r2SCAN + one-dimensional multiphonon theory with HSE06 coupling gives Ir on In's site in bixbyite In2O3 (Ia-3) (on the In site with 6 O neighbours at a mean 2.18 Å, net spin 2 μB at charge +2 and 1 μB at charge +1) (remark: the host also self-traps holes; from an extrapolated curve; the repulsion is overstated; depends on where the coupling is taken; such values missed their lab check badly, and real capture can be far faster) a σ_p(T = 300 K) for direct multiphonon capture of a hole at a defect of charge +1 of 1.7e-20 cm².

rev-vdW-DF2//r2SCAN+rVV10 predicts that the reaction MgCp2 → Mg(C5H5)* + C5H5* (dissociative adsorption) on uncovered TiN(100) surface (surface cell area 1.16 nm²) (remark: r2SCAN+rVV10 missed its lab check on barriers; a higher saddle may lie on the way; a lower path may exist; a structure isn't fully relaxed; the saddle covers only a later part of the step; the saddle covers only part of the step; the saddle may be that of another motion) has an activation energy for the back reaction of 0.41 eV.